Compound & Symmetry & System & Functional & Remark & Result \\
\hline
methylated amorphous SiO2 (a model of SiOCH), with 2.8 Si-CH3 and 1.4 OH per nm², carrying the product of O-H* + RuCp2 → O-Ru(C5H5)* + CpH & - & reaction Ru(C5H5)* + H2 → RuH* + CpH, surface cell area 1.45 nm² & r2SCAN+rVV10 & not checked against measurements; a lower path may exist; a spin crossing wasn't calculated; its electronic state is in doubt; one patch of a glass that a learned potential made; the slab may have a lower form & E$_a$ from the adsorbed state 1.45 eV; transition-state level, with the zero of energy at the separated reactants 0.94 eV \\
the reaction SiO* → O* + Si* on Al/Ni-terminated NiAl(110) & - & - & harmonic transition-state theory on rev-vdW-DF2 & this method missed its lab check on barriers & log10 k$_f$(200 °C) in s⁻¹ 6.8; log10 k$_f$(300 °C) in s⁻¹ 7.8; log10 k$_f$(400 °C) in s⁻¹ 8.5; log10 of the reverse rate coefficient in s⁻¹ per surface site at 300 °C, for unit coverages of the reacting species 9.8; log10 of the reactive sticking coefficient at 300 °C 0.0 \\
zinc-blende GaAs & - & iron interstitial ($\mathrm{Fe_{i}}$), q = +1, S = 3/2, without phonon–carrier scattering, n$_{def}$ = 1×10²⁰ cm⁻³ & PBEsol (partly with r2SCAN force constants) + T-matrix and Boltzmann transport & the same calculation in r2SCAN missed its lab check on dopants that give free carriers; the defect's scattering is probably a little low; leaves out scattering by the defect's spin or reorientation; rough, as an atom is too loosely held to be harmonic; sensitive to a small gap between the defect's levels & lattice thermal conductivity at 300 K with defect scattering from force-constant changes only (defect mass neglected) 17.4 W m-1 K-1 \\
an isolated pair of neutral Mo and Lu atoms & - & lowest electronic state found, relative to the separate atoms & scalar-relativistic CCSD(T) & not checked against measurements & interaction energy at a separation of 0.4 Å 6851.3 eV; interaction energy at a separation of 0.45 Å 4806.2 eV; interaction energy at a separation of 0.5 Å 3382.8 eV; interaction energy at a separation of 0.6 Å 1759.6 eV; interaction energy at a separation of 0.7 Å 992.9 eV; interaction energy at a separation of 0.8 Å 583.9 eV \\
bare monoclinic HfO2(-111) & - & ordered monolayer of the carboxylic acid C7H6O2 (R-COOH → RCOO* + H*, R = phenyl, H* on a surface anion) & optB88-vdW on rev-vdW-DF2 geometries & not checked against measurements; a small difference, which magnifies errors & ΔE per added molecule (2.29 → 4.58 molecules/nm², ΔE < 0 favorable) -2.3 eV \\
interstitial H near the Si$_3$N$_4$/Si(001) interface & - & 0.3 Å into the Si from interface 2, bonded to 1 N at charge +1, bonded to 1 Si at charge -1 & HSE06 & one site in one model & net spin magnetic moment in charge state -1 0.00 μB; d$_{min}$ of the H atom (bond to Si, q = -1) 1.483 Å; atomic charge of H in the intrinsic atomic orbital basis, charge state -1 -0.14 e \\
gaseous Ru(PMe3) & - & name: (trimethylphosphine)ruthenium & ωB97M-V//ωB97X-D3(BJ) & - & weight of Ru-centered 4d orbitals in the vertical-ionization hole orbital 48 %; weight of Ru-centered 5s orbitals in the vertical-ionization hole orbital 44 %; weight of P-centered 3p orbitals in the vertical-ionization hole orbital 5 %; r.m.s. radius of the orbital that loses an electron on vertical ionisation 1.7 Å \\
aqueous Si(GeH$_3$)(OH)$_2$-GeH$_3$ + HF$_2$⁻ reaction (Si–Ge cleavage, SiGe cluster model) & - & no further explicit waters, etchant at 1 mol/L, associative path & r2SCAN-D4/SMD//B3LYP-D4 & this method missed its lab check; the change with temperature is unreliable; with so few waters the separated reactants lie too high, so the etchant seems too reactive; ωB97M-V's barriers for Ge and SiGe are far above those from measured etch rates & common logarithm of the transition-state theory (TST) rate per bond per second in 1 molar etchant at 80 °C 6.5 \\
bare C54-TiSi2(001) & - & reaction Mo(CO)6 → Mo(CO)5* + CO* (with further changes of bonds), 1.57 nm² cell, gas at 10 Pa & transition-state theory on rev-vdW-DF2//r2SCAN+rVV10 & this method missed its lab check on sticking probabilities; includes a rearrangement of the surface; other bonds change too; the adsorbed molecule has a nearly broken bond; the slab has a lower form & Arrhenius activation energy E$_a$ with the adsorbed state as initial state, T = 250 °C 0.36 eV; log10 of the surface reaction rate constant relative to the adsorbed state, k in s⁻¹, T = 250 °C 9.9; log10 of forward reaction events per site per second at 250 °C, disregarding the reverse reaction 4.2 \\
Si(100)-(2×1), with one H on each dimer atom & - & 1.18 nm² cell & HSE06//r2SCAN+rVV10 & - & valence band maximum of the slab's upper half relative to vacuum -5.46 eV; LUMO energy of the top half of the slab with respect to the vacuum level -3.59 eV \\
amorphous indium gallium zinc oxide with an atomic ratio of In:Ga:Zn = 3:1:2 & - & O atom (bonded to 3 In and 1 Zn; 3.45 Å from the defect) at interstitial H (charge +1; as a hydroxyl; nearest metals In at 2.6 Å, In at 2.6 Å, In at 2.7 Å, In at 3.1 Å and In at 3.3 Å) & r2SCAN & not checked against measurements; a learned potential made the glass; without the cell's charged background, about 0.2 eV higher per unit of positive charge; with the core hole its sign may differ & initial-state O 1s core-level binding energy shift relative to the O average in the defect-free film 0.57 eV; initial-state O 1s core-level binding energy shift relative to the same atom in the defect-free structure 0.07 eV \\
V_O defect in the vicinity of the interface between HfO$_2$/SiO$_2$ and Si$_{0.75}$Ge$_{0.25}$(001) coherently strained to Si & - & 2.2 Å into the amorphous SiO2 from interface 1, the upper (001) face of Si0.75Ge0.25 against SiO2, at a site bonded to 2 Si, Fermi level at the VBM of Si0.75Ge0.25, against O2 molecules & HISS & one site in one model; not checked against measurements & formation energy, charge state 0 5.91 eV \\
amorphous Ga-Zn oxide (Ga:Zn = 5:1) & - & O atom (neighbours Ga at 1.93 Å (which has 5 O), Ga at 1.93 Å (4 O), Ga at 2.00 Å (5 O); 2.69 Å from the defect) at an O vacancy holding one H (charge +1; as H on metal; the missing O was bonded to 3 Ga; nearest metals Ga at 1.8 Å, Ga at 2.2 Å, Ga at 2.4 Å, Ga at 3.3 Å and Ga at 3.5 Å) & LAK ΔSCF on r2SCAN geometries & not checked against measurements; a learned potential made the glass; without the cell's charged background, about 0.2 eV higher per unit of positive charge & O 1s BE shift vs. mean O BE of the defect-free film 0.28 eV \\
W & Im-3m & He trapped at a vacancy, He next to 14 W, including the vacancy's formation, He taken from He gas & r2SCAN & not checked against measurements & solution energy E$_{sol}$ excluding zero-point energy 5.22 eV; heat of solution with zero-point correction 5.31 eV \\
isolated neutral Ti–Hf diatomic system & - & lowest state identified, atoms colliding head-on, vs. initial relative kinetic energy & scalar-relativistic LDA & not checked against measurements & distance of closest approach at 300 eV 0.831 Å; distance of closest approach at 1000 eV 0.613 Å; distance of closest approach at 3000 eV 0.4401 Å \\
Ga-doped, O-deficient tetragonal ZrO$_2$ (P42/nmc) with Ga on 6.25% of cation sites and compensating vacancies on 1.56% of O sites & - & ε$_{xx}$ = ε$_{yy}$ = 0% referred to the polar phase's (111) plane, this phase's own lowest-energy orientation, one SQS realization, Zr$_{30}$Ga$_2$O$_{63}$ & LDA & the same calculation in r2SCAN+rVV10 missed its lab check & direction-averaged clamped-strain static permittivity 37.4; static ε^S$_{33}$ in the film frame, fourfold axis at ~55° to the film normal 36.1; minimum principal value of the static relative permittivity tensor at fixed strain 21.0; intermediate principal value of the clamped static dielectric tensor 44.2; maximum principal static dielectric constant, strain-clamped 47.0 \\